Compound & Symmetry & Functional & net spin moment [μB per atom] \\
\hline
WAs$_{2}$Te$_{2}$ & #156 & r²SCAN+rVV10 & 0.00 \\
HgZn$_{15}$Ga$_{2}$Al$_{2}$S$_{16}$Cl$_{12}$ & #3 & r²SCAN+rVV10 & 0.00 \\